* silicon (Si), Sc at an interstitial site, in the q = +3 charge state: DFT (r2SCAN) (remark: such values missed their lab check; one k-point can split like atoms by about 0.3 eV; the frozen core may make Si's shifts 10 to 20% too large) initial-state contribution to the Si 2p XPS binding-energy shift from the pristine crystal, averaged over 4 atoms 2.5 Å from the defect centre 1.53 eV, initial-state contribution to the Si 2p XPS binding-energy shift from the pristine crystal, averaged over 6 atoms 2.8 Å from the defect centre 1.28 eV, initial-state contribution to the Si 2p XPS binding-energy shift from the pristine crystal, averaged over 5 atoms 4.6 Å from the defect centre 0.77 eV